DFT results

Formula & Symmetry & System & Method & Result \\
\hline
trigonal Nb3TiC2Ge2 & #156 & - & HSE06 & density of states within about 0.4 eV of the Fermi energy 0.368 states/eV per atom \\
VWSn & I4/mmm & (110) surface, 8.9 Å film & PBEsol & calculated bandgap 0.00 eV \\
MgY2Te4 & I41/amd & Se substituting for Te, 1 in 16 & r2SCAN & substitutional energy -0.73 eV \\
(110) tetragonal Ca5PdAu4 surface & #123 & film thickness 10.0 Å & r2SCAN & vacuum work function 2.79 eV \\
scheelite-type LuVO4 & #88 & Pb_V defect, on 1 of 4 sublattice sites & r2SCAN+rVV10 & net spin magnetisation per cell 1 μ_B; largest atomic spin magnetic moment 0.185 μ_B \\
orthorhombic Ga3AlP2Sb2 & #35 & B_Ga defect (site 2 of 2), on 1 of 12 sublattice sites & r2SCAN & substitutional energy 1.60 eV \\
monoclinic HfZrS2Se2 & #8 & - & rVV10 & directionally averaged hole effective mass (harmonic mean) 0.385 mₑ \\
TaNb5W4Mo4 & Amm2 & - & HSE06 & calculated bandgap 0.00 eV \\